{"compound": "Ir(111)-(2×2)-O (θ = 1/4, fcc sites)", "system": "surface Ir atom (bonded to 9 Ir, and to Cl of the adsorbate; 1.2 Å below the adsorbate-free surface's top heavy atom; one of 3 alike) beside reacted WCl6 (split into Cl5W (on Ir and O) and Cl (on Ir)), coverage 0.98 per nm²", "method": "RPBE ΔSCF on r2SCAN+rVV10 geometries", "remark": "its lab check passed, but had no case like this; other products may be lower", "core-level Ir 4f7/2 binding energy (from the Fermi level, calibrated to one measured line) [eV]": 60.61, "core-level Ir 4f7/2 binding-energy shift (relative to the substrate's own line) [eV]": -0.20}